optB88-vdW//r2SCAN+rVV10 run on bare C54-phase TiSi2(001), reaction Ru(tmm)(CO)3 → Ru(tmm)(CO)2* + CO* (Ru(tmm)(CO)3 = tricarbonyl(trimethylenemethane)ruthenium) at a full inhibitor layer of butanethiol (bound by BuSH → C4H9S* + H*; 5.1 per nm²), less one molecule per cell,, 1.57 nm² periodic slab model (remark: not checked against measurements; the slab has a lower form) finished: reaction energy to the adsorbed products, relative to the separated reactants = 0.21 eV
DFT (PBEsol) run on clean distorted cubic TaN(100) surface with an adsorbed W_4 cluster, energetically preferred 3D or upright adsorption geometry (remark: a soft, vacancy-free slab, unlike the real crystal) finished: shortest W-W bond length in the cluster = 2.45 Å, nearest-neighbour distance to surface N = 2.00 Å, net Bader charge of the cluster = 0.34 e, Hirshfeld net spin population N↑ − N↓ of the cluster = 0.0 Bohr magnetons, cluster adhesion energy referenced to the unrelaxed gas-phase cluster in its supported shape (positive means bound) = 9.67 eV
ωB97M-V/C-PCM//B3LYP-D4 run on the aqueous oxidation of the In-As bond of In(OH)2(H2O)-AsH2 (a cluster model of InAs) by Cl2, 3 further explicit waters, etchant at 1 mol/L, multistep oxidation (remark: this method missed its lab check; the change with temperature is unreliable; the metal has fewer neighbors than in many solids, so may react far more easily than its film; the metal may hold too few waters; ωB97M-V's barriers on metals are below measured ones) finished: log10 of the pseudo-first-order Eyring rate constant per bond in s⁻¹ at 80 °C and 1 mol/L etchant = 7.1
r2SCAN+rVV10 run on tetragonal (P42/nmc) Hf0.5Zr0.5O2 doped with 6.25 at.% Ti (cation basis), in-plane lattice fixed to the polar phase's (111) plane at -3% biaxial strain, most stable orientation of this phase, one Hf15Zr15Ti2O64 special quasirandom structure (remark: the tetragonal cell is distorted, and is tetragonal only on average) finished: effective coordination number of Ti = 4.9, mean bond distance of Ti to its bonded neighbours = 1.967 Å, effective coordination number of Hf = 6.4, mean bond distance of Hf to its bonded neighbours = 2.119 Å, effective coordination number of Zr = 6.4, mean bond distance of Zr to its bonded neighbours = 2.133 Å
r2SCAN+rVV10 run on tetragonal (P42/nmc) ZrO2 with Ce on 18.8% of the cation sites, stress-free, one quasi-random Zr26Ce6O64 cell finished: Bader charge of Ce (average) = 2.41 e, Bader charge of Zr (average) = 2.69 e, Bader charge of O (average) = -1.32 e
r2SCAN on HSE06 geometries run on 4H-silicon carbide, vacancy–B complex (V_C–B_Si), 4H polytype, charge 0, spin 1/2, on the hexagonal site of C and the quasi-cubic site of Si, about Cs symmetry, nucleus: B with 3 C at 1.63 to 1.64 Å, part of the defect, 3.54 Å from the atom with the most spin finished: CQ(¹¹B) = 4.04 MHz, ∫(ρ↑ − ρ↓) dV over the atom's Voronoi cell = 0.003 electrons
LC-ωPBE-D3(BJ)/SMD//B3LYP-D4 run on the aqueous cleavage of the B-N bond of B(OH)2-NHBH2 (a cluster model of boron nitride) by H3PO4, 3 further explicit waters, etchant at 1 mol/L, associative path (remark: this method missed its lab check) finished: ΔG of the reactant complex vs. separated reactants (25 °C) = 25.8 kJ/mol, free energy of the B–O bond-forming transition state TS1 relative to the isolated reactants at 25 °C = 56.7 kJ/mol, G(first intermediate, adduct) − G(separated reactants) at 25 °C = 44.5 kJ/mol, Gibbs energy ΔG of transition state 2 (transfer of hydrogen) relative to the infinitely separated reactants at 25 °C = 45.7 kJ/mol, relative free energy at 25 °C of the adduct formed as the second intermediate, with the sum of the isolated reactants set to zero = 45.8 kJ/mol, ΔG(separated reactants → TS3) at 25 °C with 4 H transfers in TS3 = 80.1 kJ/mol
ωB97M-V//ωB97X-D3(BJ) run on gaseous CoH(CO)4, name: tetracarbonylhydridocobalt finished: C-centred 2p character of the orbital holding the additional electron in the structurally rearranged anion = 36 %, O-centred 2p character of the orbital holding the additional electron in the structurally rearranged anion = 33 %, H-centred 1s character of the orbital holding the additional electron in the structurally rearranged anion = 10 %, C-centred 2s character of the orbital holding the additional electron in the structurally rearranged anion = 8 %, Co-centred 3d character of the orbital holding the additional electron in the structurally rearranged anion = 8 %, proportion of the rearranged anion's extra-electron orbital not accounted for by shells occupied in the isolated atoms = 6 %
HSE06 hybrid DFT run on h-boron nitride, interstitial H atom, at the measured lattice, charge 0, spin 1/2, about C3v symmetry, nucleus: H with 1 B at 1.37 Å, part of the defect and with the most spin (remark: this charge is never the stable one) finished: ¹H Fermi contact coupling = 966 MHz, ¹H dipolar hyperfine coupling T (A∥ = a_iso + 2T) = 7.40 MHz, ∫(ρ↑ − ρ↓) dV over the atom's Voronoi cell = 0.437 electrons, integrated s spin density inside the atomic PAW sphere = 0.253 electrons, PAW-sphere p spin population of the atom = 0.002 electrons
HISS run on substitutional nitrogen impurity (N_O) in an amorphous oxide of In and Zn in the atomic ratio 1:1, at an O site originally bonded to Zn at 1.96 Å, In at 2.09 Å, In at 2.14 Å, Zn at 2.22 Å, Fermi level at the conduction band minimum, against ½N2 and ½O2 (remark: a learned potential made the glass; not checked against measurements, and a related check on crystals missed; one site in one model) finished: energy of formation for charge state -1 = 4.16 eV
LAK on r2SCAN geometries run on amorphous In-Ga-Zn oxide (In:Ga:Zn = 3:1:1), O atom (bonded to 1 In, 1 Ga and 1 Zn; to 1 In and 2 Ga without the defect; 3.77 Å from the defect) at interstitial H (charge -1; as a hydroxyl; nearest metals Zn at 2.5 Å, Ga at 2.5 Å, Zn at 2.5 Å, In at 2.6 Å and In at 2.8 Å) (remark: such values missed their lab check; a learned potential made the glass; it may ionize in a larger cell; metals trap two of the electrons, and in HSE06 such forms are almost never as stable as charge +1; includes a lasting rearrangement of the glass; the sign means little, as η is near 1) finished: oxygen-17 quadrupolar coupling C_Q = -3.76 MHz
LDA on r2SCAN+rVV10 geometries run on free-standing ZrO2 slab (parent phase: polar orthorhombic Pca21, orientation: (111), cation layers: 5), polarization along c, 1 F⁻ adsorbed on the positive surface and 1 O replaced by F on the negative surface per 46 Å² cell (remark: not checked against measurements) finished: γ_surf (mean of both faces, relative to the crystal and free HF and H2O at 0 K) = 0.95 J/m^2, relative energy (references: monoclinic P21/c bulk, free HF and free H2O, 0 K) = 313.0 meV per cation, E(parent bulk) − E(monoclinic P21/c bulk) = 40.1 meV per cation, energy change ΔE on adding charges to the faces of the bare film by uptake of HF and loss of H2O (per pair, negative when favoured) = -3.304 eV, difference in vacuum energy level, positively poled face minus negatively poled face = 0.30 eV